* BeHg4Se5 (space group I-4), -1.6% biaxial strain in the (100) plane: SOGGA total energy per atom referenced to zero strain 2.499 meV atom⁻¹, direction-averaged in-plane stress σip (positive for tension) -0.981 GPa
* calcium gallium oxide Ca3Ga2O6 (space group I4/mmm), +2% uniaxial strain along [100], other dimensions held: SCAN total energy per atom referenced to zero strain 2.483 meV atom⁻¹, σ_uniaxial (tensile > 0) 3.910 GPa